GaSc₃CN in P-3m1, No. 164 by r2SCAN → ε″ (interband, 3 eV) 6.9, ε″ (interband, 5 eV) 7.3
GaZr₂ in P6₃/mmc, No. 194 by r2SCAN → ε″ (interband, 0.5 eV) 26, ε″ (interband, 0.75 eV) 24, ε″ (interband, 1 eV) 24, ε″ (interband, 1.25 eV) 24, ε″ (interband, 1.5 eV) 19, ε″ (interband, 2 eV) 20